Simulation summary

HSE06 hybrid DFT run on CrMoB (space group P4/mbm), 1 + 1 superlattice finished: formation energy = 0.02 eV/atom
DFT-LDA run on Li2CaPH (space group Cmcm) (remark: doubtful: it includes the strain energy of another functional's geometry) finished: formation energy = -0.86 eV/atom
mBEEF run on boron monoselenide, sheet (remark: doubtful: it includes the strain energy of another functional's geometry) finished: formation energy = -0.19 eV/atom
OFR2 run on ScRh₂NiC (space group No. 123) (remark: doubtful: it includes the strain energy of another functional's geometry) finished: formation energy = -0.43 eV/atom
rev-vdW-DF2 run on AlGaB2N3Sb (space group R3m), 1 + 1 superlattice finished: formation energy = -0.38 eV/atom
MS-PBEl run on CeSnO4 (space group P4/nmm), 2 + 2 superlattice finished: formation energy = -2.31 eV/atom
GGA-PBEsol run on Mo3Rh (space group Pm-3n) finished: formation energy = -0.01 eV/atom
rVV10 run on ScCoC₂ (space group No. 38) (remark: doubtful: it includes the strain energy of another functional's geometry) finished: formation energy = -0.36 eV/atom